DFT results

PBE0-D3(BJ)//ωB97X-D3(BJ) predicts that gaseous Ru(Me-amd)2 (name: bis(N,N'-dimethylacetamidinato)ruthenium) (remark: the singlet is spin-contaminated, so the true gap is probably about twice this) has a singlet–triplet splitting ΔEST (singlet minus triplet, no ZPE) of 0.30 eV.